DFT results

Mg$_{5}$PdIn$_{2}$ (I4/mmm) by r2SCAN → ΔE$_{f}$ -0.2 eV/atom
Zr$_{2}$FeGe (P2$_{1}$/m) by r2SCAN (remark: metallic, and in good metals electrons carry most of the heat) → K/μ 2.25, longitudinal elastic wave velocity (v$_{l}$) 5.33 km s⁻¹, shear sound velocity 2.81 km s⁻¹, average sound velocity 3.15 km s⁻¹, Debye characteristic temperature 356 K, minimum lattice thermal conductivity κ$_{min}$ 0.88 W/mK
Y4IrSi3 (Pmm2) by r2SCAN → average Bader charge of Y 1.57 e, average Bader charge of Ir -2.37 e, average Bader charge of Si -1.31 e
Li$_{2}$ScNpF$_{8}$ (C2) by r2SCAN shifted to the HSE06 gap → long-wavelength index of refraction 1.55, high-frequency dielectric constant 2.42, n at 589 nm 1.57, zero-frequency electronic birefringence Δn(0) 0.025, Δn at 589 nm 0.029, ν$_{d}$ 47
KUVCl$_{6}$ (P-31c) by HSE06 → computed energy gap 3.2 eV
ordered Na$_{0.5}$Li$_{0.5}$GaSe$_{2}$ (I-4) by r2SCAN+rVV10 → m$_{h}$* (ab plane) 1.1 m₀, effective hole mass along the crystallographic c axis 0.51 m₀
Er(IO$_{3}$)$_{3}$·2H$_{2}$O (P-1) by r2SCAN+rVV10 → electron mass 13° off the [10−1] direction 1.4 m₀, electron mass 9° off the [101] direction 6.2 m₀, m$_{e}$* at 10° from the (010) plane normal 7.7 m₀
RbNaTcF6 (P-31c) by r2SCAN → technetium site moment 1.74 μ_B, fluorine site moment 0.07 μ_B
Mg3Si2 (P4/mbm) by r2SCAN → hyperbolic spectral bandwidth Δ(ħω) 0.00 eV, absorptive part ε$_{2}$ of the interband dielectric function averaged from 800 to 2500 nm 17
ordered Na$_{0.8}$Li$_{0.2}$Bi (P4/mmm) by r2SCAN+rVV10 → small-sphere absorption in water over the 400–700 nm range 9.6 μm²/μm³, small-sphere absorption in water over the 700–1350 nm range 6.6 μm²/μm³
PdCuAg (Cmcm) by r2SCAN → computed energy gap 0.0 eV
SrLaTi$_{2}$O$_{6}$ (I-42m) by r2SCAN+U → interband imaginary permittivity ε″ at 3 eV 0.14, interband imaginary permittivity ε″ at 5 eV 4.9
SrBi$_{2}$Se$_{4}$ (Cmcm) by r2SCAN+rVV10 shifted to the HSE06 gap → computed blueshift of the absorption onset from the bandgap 0.28 eV, energy at which direct absorption first reaches 10 per micrometre 2.06 eV, direct-transition absorption coefficient α(589 nm) 11 per μm, η$_{max}$ of an ideal 0.5 μm thick solar cell (direct transitions only) 26.2 %
Cu$_{2}$HgMnSe$_{4}$ (I-42m) by HSE06 → computed energy gap 0.0 eV
NaTl3Cl6 (P21/c) by r2SCAN+rVV10 → computed SOC-corrected minimum direct gap 2.17 eV
Sc4Co3Sb4 (Pm) by r2SCAN → average Bader volume of Sc 11.8 Å3, average Bader volume of Co 15.5 Å3, average Bader volume of Sb 30.5 Å3